Calculated properties

compound & case & theory & remark & core-level In 3d binding-energy shift (relative to its element's mean in the defect-free film, mean over 9 sites where that is In) [eV] & core-level In 3d binding-energy shift (relative to its element's mean in the defect-free film, lowest of 9 sites where that is In) [eV] & core-level In 3d binding-energy shift (relative to its element's mean in the defect-free film, highest of 9 sites where that is In) [eV] & core-level In 3d binding-energy shift (relative to its element's mean in the defect-free film, mean over the 4 sites where it's bonded to 4 O and 1 H) [eV] & core-level In 3d binding-energy shift (relative to its element's mean in the defect-free film, mean over the 4 sites where it's bonded to 5 O and 1 H) [eV] & core-level Zn 2p binding-energy shift (relative to its element's mean in the defect-free film, mean over 17 sites where that is Zn) [eV] \\
\hline
amorphous InGaZnO4 & nearest metal to an H on metal at an O vacancy holding one H (charge +1) & r²SCAN ΔSCF & not checked against measurements; a learned potential made the glass; without the cell's charged background, about 0.2 eV higher per unit of positive charge; some sites aren't minima in HSE06; some sites include a lasting rearrangement of the glass & 0.19 & -0.06 & 0.66 & 0.36 & 0.05 & 0.35 \\